First-principles data

compound	case	method	remark	result
C_Si + H near the 4H-SiC/SiO₂ interface (polar faces)	0.8 Å into the 4H-SiC from interface 1, the Si face, (0001), of 4H-SiC against SiO2	HSE06	one site in one model; includes a wider rearrangement of the stack; its depth differs with its charge; the passivant doesn't stay bonded at the defect; not checked against measurements	detachment energy of hydrogen as a free atom, with the charge state staying at +1 3.82 eV
nitrogen substituting for oxygen together with added hydrogen near the amorphous HfO₂/amorphous In₃GaZn₂O₈ interface	6.4 Å into the amorphous In3GaZn2O8 from interface 1	HISS	one site in one model; not checked against measurements	detachment energy of hydrogen as a free atom, with the charge state staying at 0 4.15 eV; energy released on binding a free H atom, with the Fermi level at the conduction-band minimum of amorphous In₃GaZn₂O₈ 3.36 eV
a Ga dangling bond (backed by two As and one O) with added H near the interface of Al2O3 on cation-terminated In0.5Ga0.5As(001)	0.4 Å into the In0.5Ga0.5As from interface 1, the upper cation-terminated (001) face of In0.5Ga0.5As against Al2O3	r2SCAN	one site in one model; a lower structure may be missing; not checked against measurements	detachment energy of hydrogen as a free atom, with the charge state staying at 0 3.11 eV; energy cost of removing the bound H as a free atom with the Fermi energy at the valence band edge E_v of In₀.₅Ga₀.₅As 2.55 eV; H binding energy E_b (free-atom reference, positive if bound, E_F at In₀.₅Ga₀.₅As midgap) 2.64 eV; E_b vs. free H atom (E_F = E_c of In₀.₅Ga₀.₅As, > 0 if bound) 2.74 eV
Si on In's site with added H near the interface of amorphous HfO2 on amorphous In2O3	3.1 Å into the amorphous In2O3 from interface 1	HSE06	one site in one model; includes a wider rearrangement of the stack; not checked against measurements	detachment energy of hydrogen as a free atom, with the charge state staying at +2 4.77 eV; binding energy E_b referenced to an isolated H atom, positive for a bound state, for the Fermi level at the valence band maximum of amorphous In₂O₃ 5.61 eV; binding energy E_b referenced to an isolated H atom, positive for a bound state, for the Fermi level at the middle of the amorphous In₂O₃ band gap 4.59 eV; energy released on binding a free H atom, with the Fermi level at the conduction-band minimum of amorphous In₂O₃ 3.41 eV
N dangling bond (backed by two Si) with added H near the interface of SiO2 on Si3N4	3.7 Å into the amorphous Si3N4 from interface 2	HSE06	one site in one model; a lower structure may be missing; not checked against measurements	detachment energy of hydrogen as a free atom, with the charge state staying at 0 5.07 eV; binding energy E_b referenced to an isolated H atom, positive for a bound state, for the Fermi level at the middle of the amorphous Si₃N₄ band gap 3.96 eV; energy released on binding a free H atom, with the Fermi level at the conduction-band minimum of amorphous Si₃N₄ 1.74 eV
amorphous Al₂O₃/bixbyite In₂O₃(001) heterostructure containing a near-interface Zn_In center with extra H	3.9 Å into the bixbyite In2O3 from interface 1	HSE06	one site in one model; not checked against measurements	detachment energy of hydrogen as a free atom, with the charge state staying at +1 4.12 eV; detachment energy of hydrogen as a free atom, with the charge state staying at 0 4.95 eV; energy released on capturing an isolated hydrogen atom from vacuum (E_F − E_V = 0 in bixbyite In₂O₃) 5.02 eV; energy cost of removing the bound H as a free atom with E_F at mid-gap of bixbyite-phase In₂O₃ 4.51 eV; energy gain on capture of a neutral H atom from vacuum (Fermi level at the CBM of In₂O₃ in the bixbyite structure, positive if exothermic) 3.21 eV
missing O atom with H added, near the boundary of amorphous Al₂O₃ on amorphous InGaZnO₄	0.7 Å into the amorphous InGaZnO4 from interface 2	HSE06	one site in one model; a lower structure may be missing; the passivant doesn't stay bonded at the defect; an unsure charge correction; not checked against measurements	binding energy E_b referenced to an isolated H atom, positive for a bound state, for the Fermi level at the valence band maximum of amorphous InGaZnO₄ 5.60 eV; binding energy E_b referenced to an isolated H atom, positive for a bound state, for the Fermi level at the middle of the amorphous InGaZnO₄ band gap 4.29 eV; energy released on binding a free H atom, with the Fermi level at the conduction-band minimum of amorphous InGaZnO₄ 2.98 eV
O dangling bond (backed by one Si) with added H near the interface of SiO2 on Si(001) (model 3)	5.4 Å into the amorphous SiO2 from interface 1	r2SCAN	one site in one model; a lower structure may be missing; the same calculation in HSE06 missed its lab check	BE relative to gas-phase atomic H (E_F − E_V = 0 in Si, positive = favorable binding) 4.99 eV; E_bind (isolated H atom reference, E_F = E_V + E_g/2 of Si, > 0 if bound) 4.61 eV; E_bind (isolated H atom reference, E_F = E_CBM(Si), > 0 if bound) 4.23 eV
an O dangling bond (backed by one Si) with added H near the interface of SiO2 on Si0.75Ge0.25(110) strained to Si	5.8 Å into the amorphous SiO2 from interface 1	HISS	one site in one model; a lower structure may be missing; the same calculation in HSE06 missed its lab check	detachment energy of hydrogen as a free atom, with the charge state staying at 0 5.50 eV; energy cost of removing the bound H as a free atom with the Fermi energy at the valence band edge E_v of Si₀.₇₅Ge₀.₂₅ 5.05 eV; H binding energy E_b (free-atom reference, positive if bound, E_F at Si₀.₇₅Ge₀.₂₅ midgap) 4.47 eV; E_b vs. free H atom (E_F = E_c of Si₀.₇₅Ge₀.₂₅, > 0 if bound) 3.89 eV
nitrogen on oxygen's site with extra hydrogen near the interface of amorphous SiO₂ on amorphous InGaZnO₄, model 2	1.5 Å into the amorphous InGaZnO4 from interface 1	r2SCAN	one site in one model; the passivant doesn't stay bonded at the defect; not checked against measurements	detachment energy of hydrogen as a free atom, with the charge state staying at +1 3.43 eV
missing O atom with H added, near the boundary of amorphous HfO₂ on amorphous InGaZnO₄	2.4 Å into the amorphous InGaZnO4 from interface 1	r2SCAN	one site in one model; includes a wider rearrangement of the stack; not checked against measurements	detachment energy of hydrogen as a free atom, with the charge state staying at +1 2.78 eV
missing gallium atom with added H near the interface of amorphous HfO₂ on amorphous InGa₃Zn₂O₈	3.0 Å into the amorphous InGa3Zn2O8 from interface 1	r2SCAN	one site in one model; includes a wider rearrangement of the stack; not checked against measurements	detachment energy of hydrogen as a free atom, with the charge state staying at 0 3.77 eV; detachment energy of hydrogen as a free atom, with the charge state staying at -1 3.73 eV; energy released on binding a free H atom, with the Fermi level at the conduction-band minimum of amorphous InGa₃Zn₂O₈ 3.90 eV
N dangling bond (backed by three Ga) with added H near the interface of SiO2 on the polar faces of GaN	1.0 Å into the GaN from interface 2, the N face, (000-1), of GaN against SiO2	HSE06	one site in one model; a lower structure may be missing; not checked against measurements	detachment energy of hydrogen as a free atom, with the charge state staying at 0 4.91 eV; energy cost of removing the bound H as a free atom with the Fermi energy at the valence band edge E_v of GaN 4.91 eV; H binding energy E_b (free-atom reference, positive if bound, E_F at GaN midgap) 4.91 eV; E_b vs. free H atom (E_F = E_c of GaN, > 0 if bound) 3.38 eV
aluminum substituting for indium together with added hydrogen near the amorphous Al₂O₃/amorphous In₃GaZn₂O₈ interface	6.6 Å into the amorphous In3GaZn2O8 from interface 1	HISS	one site in one model; includes a wider rearrangement of the stack; not checked against measurements	binding energy E_b referenced to an isolated H atom, positive for a bound state, for the Fermi level at the valence band maximum of amorphous In₃GaZn₂O₈ 8.54 eV
O DB (two Hf backbonds) + H near the a-HfO₂/ML-WSe₂ interface	1.4 Å into the amorphous HfO2 from interface 2	HISS	one site in one model; a lower structure may be missing; not checked against measurements	binding energy (positive if bound) relative to a free H atom (Fermi level at the VBM of monolayer WSe2) 3.83 eV; binding energy (positive if bound) relative to a free H atom (Fermi level at mid-gap of monolayer WSe2) 2.92 eV; binding energy (positive if bound) relative to a free H atom (Fermi level at the CBM of monolayer WSe2) 2.01 eV
Si dangling bond (backed by two Si and one O) with added H near the interface of HfO2/SiO2 on Si(001)	0.5 Å into the Si from interface 4, the lower (001) face of Si against SiO2	HISS	one site in one model; a lower structure may be missing; the same calculation in HSE06 missed its lab check	detachment energy of hydrogen as a free atom, with the charge state staying at 0 3.70 eV; BE relative to gas-phase atomic H (E_F − E_V = 0 in Si, positive = favorable binding) 3.35 eV; E_bind (isolated H atom reference, E_F = E_V + E_g/2 of Si, > 0 if bound) 3.70 eV; E_bind (isolated H atom reference, E_F = E_CBM(Si), > 0 if bound) 3.70 eV
O vacancy with added H near the interface of orthorhombic Hf0.5Zr0.5O2(100) on amorphous SiO2	0.3 Å into the orthorhombic Hf0.5Zr0.5O2 from interface 1	r2SCAN	one site in one model; the passivant doesn't stay bonded at the defect; includes a wider rearrangement of the stack; its depth differs with its charge; not checked against measurements	binding energy (positive if bound) relative to a free H atom (Fermi level at the VBM of orthorhombic Hf0.5Zr0.5O2) 5.24 eV; binding energy (positive if bound) relative to a free H atom (Fermi level at mid-gap of orthorhombic Hf0.5Zr0.5O2) 3.01 eV
missing O atom with H added, near the boundary of amorphous HfO₂ on amorphous InGaZn₄O₇	1.0 Å into the amorphous HfO2 from interface 1	HISS	one site in one model; the defect moves or rebonds away from this site; a lower structure may be missing; the passivant doesn't stay bonded at the defect; includes a wider rearrangement of the stack; its depth differs with its charge; not checked against measurements	binding energy E_b referenced to an isolated H atom, positive for a bound state, for the Fermi level at the valence band maximum of amorphous InGaZn₄O₇ 5.78 eV; binding energy E_b referenced to an isolated H atom, positive for a bound state, for the Fermi level at the middle of the amorphous InGaZn₄O₇ band gap 4.08 eV; energy released on binding a free H atom, with the Fermi level at the conduction-band minimum of amorphous InGaZn₄O₇ 2.38 eV
an O vacancy with added H near the interface of amorphous Al2O3 on amorphous SiO2	0.6 Å into the amorphous Al2O3 from interface 1	r2SCAN	one site in one model; includes a wider rearrangement of the stack; not checked against measurements	detachment energy of hydrogen as a free atom, with the charge state staying at +1 5.17 eV; binding energy E_b referenced to an isolated H atom, positive for a bound state, for the Fermi level at the middle of the amorphous Al₂O₃ band gap 4.25 eV; energy released on binding a free H atom, with the Fermi level at the conduction-band minimum of amorphous Al₂O₃ 2.90 eV
Ge dangling bond (backed by two Ge and one Si) with added H near the interface of SiO2 on relaxed Si0.25Ge0.75(001)	0.5 Å into the Si0.25Ge0.75 from interface 2	r2SCAN	one site in one model; a lower structure may be missing; the same calculation in HSE06 missed its lab check	detachment energy of hydrogen as a free atom, with the charge state staying at 0 3.20 eV; energy cost of removing the bound H as a free atom with the Fermi energy at the valence band edge E_v of Si₀.₂₅Ge₀.₇₅ 3.20 eV; H binding energy E_b (free-atom reference, positive if bound, E_F at Si₀.₂₅Ge₀.₇₅ midgap) 3.10 eV; E_b vs. free H atom (E_F = E_c of Si₀.₂₅Ge₀.₇₅, > 0 if bound) 2.86 eV
missing O atom with H added, near the boundary of amorphous Al₂O₃ on amorphous InGaZn₄O₇	0.2 Å into the amorphous InGaZn4O7 from interface 2	HISS	one site in one model; the passivant doesn't stay bonded at the defect; includes a wider rearrangement of the stack; not checked against measurements	detachment energy of hydrogen as a free atom, with the charge state staying at +1 3.63 eV; energy released on binding a free H atom, with the Fermi level at the conduction-band minimum of amorphous InGaZn₄O₇ 2.64 eV
W on Ga's site with added H near the interface of amorphous Al2O3 on amorphous InGa3Zn2O8	0.6 Å into the amorphous InGa3Zn2O8 from interface 1	r2SCAN	one site in one model; includes a wider rearrangement of the stack; the passivant doesn't stay bonded at the defect; an unsure charge correction; not checked against measurements	binding energy E_b referenced to an isolated H atom, positive for a bound state, for the Fermi level at the valence band maximum of amorphous InGa₃Zn₂O₈ 6.26 eV; binding energy E_b referenced to an isolated H atom, positive for a bound state, for the Fermi level at the middle of the amorphous InGa₃Zn₂O₈ band gap 5.41 eV; energy released on binding a free H atom, with the Fermi level at the conduction-band minimum of amorphous InGa₃Zn₂O₈ 4.55 eV